Formula	Space group	System	Functional	Remark	Result
SiO2 (amorphous, 4.1 surface F per nm²)	-	N atom (bonded to 3 C, and to Si of the surface) of intact adsorbed NMe3, coverage 0.69 per nm²	HSE06 ΔSCF on r2SCAN+rVV10 geometries	its lab check passed, but had no case like this; one small patch, and a learned potential made the glass; the surface is metastable, as it has a lower form	N 1s binding energy (referenced to the vacuum level of the adsorbate-free surface, calibrated to one measured line) 406.82 eV
diamond cubic Si	Fd-3m	interstitial Cl, charge 0, spin 1/2, about C2 symmetry, nucleus: Cl with 2 Si at 2.17 Å, part of the defect, 2.17 Å from the atom with the most spin	DD-PBE0 on HSE06 geometries	the cell is far too small for this state; sensitive to the k-mesh; the isotropic part lacks core polarization	³⁵Cl isotropic HFCC 38.3 MHz; anisotropic ³⁵Cl hyperfine parameter b (A∥ = a + 2b) -0.96 MHz
fluorinated monoclinic HfO2(001), with 7.6 bridging F per nm²	-	C atom (bonded to 3 H and C; one of 2 alike) of intact adsorbed Ru(EtCp)2, coverage 0.95 per nm²	r2SCAN+rVV10	one of several forms of this termination; the surface is metastable, as it has a lower form	carbon–hydrogen bond length 1.09 Å; d_C-C 1.52 Å; height above the topmost non-hydrogen atom of the adsorbate-free surface 2.8 Å
the reaction Al(CH3)2BrCl* → Al(CH3)BrCl* + CH3* on Al-terminated D023-ZrAl3(110)	-	-	r2SCAN+rVV10//rev-vdW-DF2	the same calculation in rev-vdW-DF2 missed its lab check	activation energy from the adsorbed reactant 1.17 eV
ordered Hf0.5Zr0.5O2	Pc, monoclinic	carbon-on-oxygen substitution (C_O), on the O site with 2 Hf + 2 Zr neighbours at a mean 2.19 Å, net spin 0 μB at charge +4 and 1 μB at charge +3, in a metastable form at charge +4	DD-r2SCAN	it has rearranged away from the named sites; such values missed their lab check	emission bandwidth at 0 K for electron capture by a center of charge +4 0.57 eV
polar Pca2_1 Hf0.5Zr0.5O2(111) slab between the (0001) faces of two ruthenium electrodes shorted together	-	6 cation planes thick, ordered alloy, hcp Ru strained to fit the film, abrupt single-domain model, polarization counted from cubic fluorite, with Zr in place of all the outermost cations at its top interface, polarized away from the top interface	RPBE on r2SCAN+rVV10 geometries	not checked against measurements	n-type Schottky barrier shift at the top interface with respect to the stoichiometric case 0.02 eV
monoclinic zirconium oxide	P21/c, monoclinic	chlorine–magnesium defect pair (Cl_O–Mg_Zr), charge -2, spin 1/2, on the O site with 3 Zr at a mean 2.09 Å, about C1 symmetry, nucleus: Zr with 7 O at 2.03 to 2.28 Å, 3.98 Å from the atom with the most spin	DD-PBE0 on HSE06 geometries	-	site spin magnetisation (Voronoi-cell integration) 0.024 electrons
beta-Si3N4	P63/m	C on Si's site next to C on Si's site, net spin 0 μB at charge -2 and 1 μB at charge -3, in a metastable form at charge -2	HISS	it has rearranged away from the named sites; one charge is never the lowest (negative U); such values missed their lab check	ΔE_rel at q = -2, initial geometry q = -3 1.58 eV; ΔE_rel at q = -3, initial geometry q = -2 2.36 eV
reaction Rh(EtCp)(chd)* → Rh(cyclo[C(CHCH3)CHCHCHCH])(chd)* + H* on Rh(211) precovered with 7.3 CO per nm²	-	1.78 nm² cell, chd: 1,3-cyclohexadiene	optB88-vdW//rev-vdW-DF2	the same calculation in rev-vdW-DF2 missed its lab check on clean surfaces' barriers; it binds differently on the clean surface	ΔΔE_TS (covered − clean, each vs. gas phase) 0.71 eV
CH3CH2C* → CH3CHC* + H* step on a η2-CuAl(001) slab with Al/Cu termination, Miller indices referred to axes b < c < a	-	-	rev-vdW-DF2	-	C-H separation at the saddle point for the dissociating bond 1.78 Å; imaginary frequency of the transition state (magnitude, rigid slab) 694 cm⁻¹; net Bader charge of the adsorbate at the transition state -1.88 e; ZPE correction to E_a,fwd -0.16 eV
gaseous FeCpEt(CO)2	-	name: dicarbonyl(cyclopentadienyl)(ethyl)iron	B2GP-PLYP-D3(BJ)//ωB97X-D3(BJ)	not checked against measurements; spin-contaminated	VIE 8.00 eV; first adiabatic ionization energy 7.94 eV; vertical electron detachment energy of the anion 0.56 eV
gas-phase protolysis Sc(Me-amd)Cp2 + HI → Sc(Me-amd)CpI + CpH	-	Me-amd: N,N'-dimethylacetamidinate	transition-state theory with Eckart tunneling on ωB97M-V//ωB97X-D3(BJ)	this method missed its lab check on rates	log10 per-collision reaction probability (HPL, 100 °C) -11.3; log10 per-collision reaction probability (HPL, 200 °C) -10.0; log10 per-collision reaction probability (HPL, 300 °C) -9.1; log10 per-collision reaction probability (HPL, 400 °C) -8.5